DFT-PBE run on epsilon-tungsten semicarbide, N_C defect (site 2 of 2), 1 out of 9 finished: substitution energy E_sub = 0.0 eV
DFT-PBEsol run on ordered Al0.5InGa0.5O3 (R3) finished: θD from the mean sound velocity = 547.6 K
BLYP run on CoNiTi2O6 (R3) (remark: not the ground state) finished: net magnetic moment μ = 0.5 μ_B/atom
optB88-vdW run on C49 titanium disilicide(1 0 0) surface, 7.0 Å thin film (remark: doubtful: it includes the strain energy of another functional's geometry) finished: surface energy γ = 2.1 J/m^2
DFT (r2SCAN) run on aluminium antimonide(1 0 0) surface (Cmcm), 5.5 Å thin film finished: surface energy γ = 0.3 J/m^2
DFT-PBEsol run on HfGeSn2O8 (I-4m2) finished: me* = 0.16 m₀
DFT (LDA) run on Na5ReO6 (C2/m), Mg substituting for Na (site 1 of 3), 20% Mg (remark: doubtful: a missing or small moment may come from starting with too little spin, or none) finished: total spin magnetic moment of the cell = 0.000 μ_B, max. atomic spin moment ms = 0.000 μ_B
DFT-PBEsol run on Co3Ag (Pmmn), (100) surface, 4.1 Å film finished: mean density of states in a window of roughly ±0.2 eV centred on EF = 1.100 states/eV per atom, spin polarisation near the Fermi level = -70.74 %, max. atomic spin moment ms = 1.895 μ_B